Simulation summary

compound, space group, system, method, result
CaAg2Si2, I4/mmm, "neutral Ca vacancy, 25-atom supercell, elemental reference states", GGA-PBEsol, formation energy 3.84 eV
Rb2CuVS4, Fddd, "(010) surface, film thickness 6.6 Å", HSE12s, calculated smallest direct gap 2.647 eV
Fe2P2O7, C2/m, -, SCAN0, calculated gap between filled and empty levels 5.252 eV; largest spin moment on one atom 3.743 μB
Sc2Cu2Sn, Cmmm, "(100) surface, film thickness 8.3 Å", HSE, calculated band gap 0.00 eV